Simulation summary

When Fe on W's site beside an adatom of H in free-standing monolayer 2H-WSe2 is calculated with r2SCAN+rVV10 (remark: the same atoms are lower as another defect; such values missed their lab check), the (-/2-) level relative to the valence band maximum is 2.29 eV, the (-/2-) level's depth below the conduction band minimum is -0.59 eV and the defect level ε(-1/-2) with respect to the vacuum level is -3.05 eV.

When interstitial As in rhombohedral YOF (R-3m) is calculated with HSE06 (remark: a lower state may be missing; the host's gap may be too narrow; this method missed its lab check), the (+/-) level relative to the valence band maximum is 3.77 eV and the (+/-) level's depth below the conduction band minimum is 2.86 eV.

We ran rev-vdW-DF2 on Mn on W's site beside a vacancy of S in free-standing monolayer 2H-WS2 (remark: its spin or shape changed in this method; such values missed their lab check) and found that its (+/0) level relative to the valence band maximum is -0.33 eV, its (+/0) level's depth below the conduction band minimum is 2.19 eV, its defect level ε(+1/0) with respect to the vacuum level is -6.26 eV, its (0/-) level relative to the valence band maximum is 1.50 eV, its (0/-) level's depth below the conduction band minimum is 0.37 eV and its defect level ε(0/-1) with respect to the vacuum level is -4.43 eV.

When P at the N position in orthorhombic N5Ta3 (8f position, CN = 4 (Ta), average neighbour distance 2.12 Å) is calculated with r2SCAN with HSE06 band edges (remark: a charge may not be stable), the (4+/0) level relative to the valence band maximum is 1.77 eV and the (4+/0) level's depth below the conduction band minimum is 0.50 eV.

When interstitial Ru in 3R-InSe is calculated with r2SCAN+rVV10 with HSE06 band edges (remark: a lower state may be missing; less sure for a partly filled d or f shell; a charge may not be stable), the (0/-) level relative to the valence band maximum is 1.15 eV and the (0/-) level's depth below the conduction band minimum is 0.00 eV.

When Re at the B position in hexagonal BN is calculated with DD-RSH-CAM (remark: spin-orbit coupling matters here, and is left out; less sure for a partly filled d or f shell), the (2+/+) level relative to the valence band maximum is 1.69 eV, the (2+/+) level's depth below the conduction band minimum is 5.04 eV, the (+/0) level relative to the valence band maximum is 3.02 eV, the (+/0) level's depth below the conduction band minimum is 3.71 eV, the (0/-) level relative to the valence band maximum is 4.71 eV and the (0/-) level's depth below the conduction band minimum is 2.02 eV.

We ran r2SCAN on Al on C's site next to B on C's site in C (Fd-3m) (in its lowest form at each charge) (remark: one charge would lose its carrier to a band) and found that its (+/0) level relative to the valence band maximum is -0.26 eV, its pressure coefficient of the (+1/0) charge transition level with respect to the valence band edge is 1 meV/GPa and its shift per unit pressure of the (+1/0) trap depth measured from the conduction band edge, E_C − E_T is 4 meV/GPa.

We ran r2SCAN on Sb on Si's site in alpha-quartz SiO2 (P3221) (net spin 0 μB at charge +1 and 1 μB at charge 0) (remark: this method missed its lab check) and found that its (+/0) level relative to the valence band maximum is 2.67 eV and its (+/0) level's depth below the conduction band minimum is 3.93 eV.

We ran DD-r2SCAN on a Ga vacancy defect adjacent to interstitial H in beta-Ga2O3 (C2/m) (lowest-energy configuration for each charge state) (remark: not checked against measurements) and found that its (-/2-) level relative to the valence band maximum is 3.02 eV, its pressure coefficient of the (-1/-2) charge transition level with respect to the valence band edge is 15 meV/GPa and its shift per unit pressure of the (-1/-2) trap depth measured from the conduction band edge, E_C − E_T is 30 meV/GPa.

We ran HSE06 on As at the Hf position in monoclinic HfO2 (P2_1/c) (total magnetic moment 1 μB for q = -4 and 0 μB for q = -5) (remark: it has rearranged away from the named sites; one charge is never the lowest (negative U)) and found that its (4-/5-) level relative to the valence band maximum is 4.60 eV and its (4-/5-) level's depth below the conduction band minimum is 1.12 eV.

We ran r2SCAN with HSE06 band edges on interstitial Ta in hexagonal La2O3 (P-3m1) (remark: a lower state may be missing; spin-orbit coupling matters here, and is left out; less sure for a partly filled d or f shell; r2SCAN misplaces the host's 4f levels; an unsure finite-size correction; the host's gap may be too narrow) and found that its (5+/3+) level relative to the valence band maximum is 3.24 eV and its (5+/3+) level's depth below the conduction band minimum is 2.05 eV.

When Bi at the Zr position in polar orthorhombic O2Zr is calculated with r2SCAN with HSE06 band edges (remark: spin-orbit coupling matters here, and is left out; the host's gap may be too narrow; this method missed its lab check), the (+/-) level relative to the valence band maximum is 1.96 eV and the (+/-) level's depth below the conduction band minimum is 3.54 eV.

When the Bi adatom defect in free-standing monolayer GaSe is calculated with r2SCAN+rVV10 + SOC (remark: the same atoms are lower as another defect; such values missed their lab check), the (-/2-) level relative to the valence band maximum is 3.49 eV, the (-/2-) level's depth below the conduction band minimum is -0.92 eV and the defect level ε(-1/-2) with respect to the vacuum level is -2.57 eV.

When an adatom of Ti on free-standing monolayer GaS is calculated with dielectric-dependent range-separated hybrid r2SCAN (remark: the same atoms are lower as another defect; such values missed their lab check), the (0/-) level relative to the valence band maximum is 3.41 eV, the (0/-) level's depth below the conduction band minimum is 0.88 eV and the defect level ε(0/-1) with respect to the vacuum level is -3.93 eV.

When interstitial Mg in HfO4Si (I4_1/amd) is calculated with HSE06 (remark: a lower state may be missing; the carriers may be the host's own; the host's gap may be too narrow; this method missed its lab check), the (2+/0) level relative to the valence band maximum is 5.37 eV and the (2+/0) level's depth below the conduction band minimum is 1.84 eV.

When an O vacancy defect adjacent to interstitial H in sinoite (N2OSi2) (lowest-energy configuration for each charge state) is calculated with r2SCAN (remark: one charge would lose its carrier to a band; not checked against measurements), the (-/2-) level relative to the valence band maximum is 5.68 eV, the pressure coefficient of the (-1/-2) charge transition level with respect to the valence band edge is 38 meV/GPa and the shift per unit pressure of the (-1/-2) trap depth measured from the conduction band edge, E_C − E_T is 28 meV/GPa.

When Mo on Sc's site in ScAl7N8 (Cm) (an ordered alloy) is calculated with DD-RSH-CAM (remark: less sure for a partly filled d or f shell; a charge may not be stable), the (-/2-) level relative to the valence band maximum is 5.72 eV and the (-/2-) level's depth below the conduction band minimum is 0.29 eV.

We ran G0W0@r2SCAN + r2SCAN+rVV10 relaxation energies on Sb at the Se position in α-As2Se3 (4e position, CN = 2 (As), average neighbour distance 2.45 Å) (remark: a charge may not be stable; not converged with the cell's size; not checked against measurements) and found that its (3+/+) level relative to the valence band maximum is 0.00 eV.

When Zr on Y's site in cubic Y2O3 (Ia-3) (in its lowest form at each charge) is calculated with DD-r2SCAN (remark: its two charges lie on unlike sites or axes; not checked against measurements), the (+/0) level relative to the valence band maximum is 5.86 eV, the pressure coefficient of the (+1/0) charge transition level with respect to the valence band edge is 16 meV/GPa and the shift per unit pressure of the (+1/0) trap depth measured from the conduction band edge, E_C − E_T is 13 meV/GPa.

When a vacancy of Al in wurtzite AlN (P63mc) (net spin 3 μB at charge 0 and 2 μB at charge -1) is calculated with r2SCAN (remark: this method missed its lab check), the (0/-) level relative to the valence band maximum is 1.52 eV and the (0/-) level's depth below the conduction band minimum is 3.39 eV.

When Cr at the Ge position in α-GeTe (R3m) is calculated with r2SCAN+rVV10 with HSE06 band edges (remark: spin-orbit coupling matters here, and is left out; less sure for a partly filled d or f shell; this method missed its lab check), the (0/-) level relative to the valence band maximum is 0.47 eV and the (0/-) level's depth below the conduction band minimum is 0.25 eV.

We ran r2SCAN on B at the C position adjacent to B at the C position in 4H-CSi (lowest-energy configuration for each charge state) (remark: not checked against measurements) and found that its (0/-) level relative to the valence band maximum is 0.79 eV, its pressure coefficient of the (0/-1) charge transition level with respect to the valence band edge is 5 meV/GPa and its shift per unit pressure of the (0/-1) trap depth measured from the conduction band edge, E_C − E_T is -3 meV/GPa.

When W at the Hf position adjacent to interstitial O in HfO4Zr (Pc) (ordered alloy, lowest-energy configuration for each charge state) is calculated with HSE06 (remark: not checked against measurements), the (0/-) level relative to the valence band maximum is 3.45 eV, the pressure coefficient of the (0/-1) charge transition level with respect to the valence band edge is -2 meV/GPa and the shift per unit pressure of the (0/-1) trap depth measured from the conduction band edge, E_C − E_T is 13 meV/GPa.

We ran r2SCAN on Cr at the Ga position in GaInO4Zn (P2/m) (ordered cation arrangement, net magnetization 1 μB (q = +2), 2 μB (q = +1)) (remark: this method missed its lab check) and found that its (2+/+) level relative to the valence band maximum is 0.02 eV and its (2+/+) level's depth below the conduction band minimum is 1.77 eV.

We ran DD-r2SCAN on an In vacancy defect in cubic InP (F-43m) (total magnetic moment 1 μB for q = -2 and 0 μB for q = -3) and found that its (2-/3-) level relative to the valence band maximum is 0.98 eV and its (2-/3-) level's depth below the conduction band minimum is 0.49 eV.

We ran r2SCAN on a Ga vacancy defect adjacent to a N vacancy defect in wurtzite GaN (total magnetic moment 0 μB for q = 0 and 1 μB for q = -1) (remark: this method missed its lab check) and found that its (0/-) level relative to the valence band maximum is 0.82 eV and its (0/-) level's depth below the conduction band minimum is 1.55 eV.

We ran r2SCAN with HSE06 band edges on Fe on B's site in cubic BAs (F-43m) (remark: less sure for a partly filled d or f shell; this method missed its lab check) and found that its (+/0) level relative to the valence band maximum is 0.51 eV, its (+/0) level's depth below the conduction band minimum is 1.31 eV, its (0/-) level relative to the valence band maximum is 1.10 eV and its (0/-) level's depth below the conduction band minimum is 0.73 eV.

When Ti-for-Mo substitution in a freestanding 2H-phase MoS2 monolayer is calculated with HSE06 (remark: such values missed their lab check), the (-/2-) level relative to the valence band maximum is 1.87 eV, the (-/2-) level's depth below the conduction band minimum is 0.35 eV and the defect level ε(-1/-2) with respect to the vacuum level is -4.50 eV.

When P at the O position in tetragonal O3PbTi (at the 1b Wyckoff position with 1 Ti nearest neighbours, average distance 1.76 Å) is calculated with HSE06 (remark: an unsure finite-size correction; a lower state may be missing; the host's gap is unsure; not checked against measurements), the (7+/-) level relative to the valence band maximum is 1.72 eV and the (7+/-) level's depth below the conduction band minimum is 1.42 eV.

Measurements on Si (Fd-3m) find a defect level above the valence band of 0.3 eV (for Os, donor, probably interstitial) and a defect level above the valence band of 0.3 eV (for Os, donor, interstitial (uncertain)). When interstitial Os in diamond cubic Si (total magnetic moment 1 μB for q = +1 and 2 μB for q = 0) is calculated with r2SCAN (remark: this method missed its lab check), the (+/0) level relative to the valence band maximum is 0.13 eV and the (+/0) level's depth below the conduction band minimum is 0.64 eV.

When Sb at the Cd position in wurtzite CdSe is calculated with DD-RSH-CAM (remark: spin-orbit coupling matters here, and is left out), the (2+/+) level relative to the valence band maximum is 0.56 eV and the (2+/+) level's depth below the conduction band minimum is 1.54 eV.

We ran G0W0@r2SCAN + r2SCAN relaxation energies on Er at the Si position in β-N4Si3 (remark: the host's gap may be too narrow; not converged with the cell's size; not checked against measurements; 4f levels left out) and found that its (0/-) level relative to the valence band maximum is 0.66 eV.